formula	space group	system	method	result
HfZrS$_4$	-	two-dimensional structure, in-plane ε$_{xx}$ = ε$_{yy}$ = +1%	DFT (PBEsol)	hole effective mass (harmonic mean over directions) 0.245 m_e; energy relative to the unstrained structure 1.913 meV/atom; mean in-plane stress (σ$_{xx}$ + σ$_{yy}$)/2 (negative in compression) 0.924 N/m
InAl$_3$AsP$_3$	Cm, no. 8	-	DFT (PBEsol)	hole effective mass (harmonic mean over directions) 0.296 m_e
SrLaInO$_4$	I4mm, no. 107	-	DFT (PBE)	hole effective mass (harmonic mean over directions) 0.816 m_e
Al2YLuO6	#155	at p = 1.5 GPa	DFT (PBE)	hole effective mass (harmonic mean over directions) 0.915 m_e